Computed values

Formula	Space group	System	Functional	Result
Y6BS5	C2/m	-	r2SCAN	unit-cell edge length a 6.767 Å; unit-cell parameter b 11.71 Å; length of lattice vector c 6.765 Å; density 4.630 g cm⁻³; nearest-neighbor distance averaged over all atoms 2.663 Å; β angle of the conventional unit cell 109.5 degrees
intermetallic Sr3CuSn3	P-1	Ba on the Sr site (BaSr) (14-fold site), 1 out of 12	r2SCAN	unit-cell edge length a 4.880 Å; unit-cell parameter b 6.391 Å; length of lattice vector c 15.14 Å; doped-site bond distance d_avg, averaged over the 14 nearest neighbours 3.801 Å; relative change in mean atomic volume 1.111 %
intermetallic SrAg3Al2	P6/mmm	Pd on the Ag site (PdAg), 1 out of 18	r2SCAN	unit-cell edge length a 5.807 Å; length of lattice vector c 4.241 Å; doped-site bond distance d_avg, averaged over the 8 nearest neighbours 2.733 Å; relative change in mean atomic volume -0.443 %
Sc3RuPt2	P4/mmm	-	r2SCAN	unit-cell edge length a 3.308 Å; length of lattice vector c 9.391 Å; density 10.12 g cm⁻³; nearest-neighbor distance averaged over all atoms 2.794 Å; shortest interatomic contact 2.782 Å